Computed values

r2SCAN on HSE06 geometries run on AlN, Na at the Al position (Na_Al), charge +1, spin 3/2, about C3v symmetry, nucleus: N with 3 Al at 1.88 to 1.91 Å and 1 Na at 2.19 Å, with the most spin, mean of 3 alike finished: ¹⁴N NQCC = 4.71 MHz, Voronoi spin population of the atom = 0.679 electrons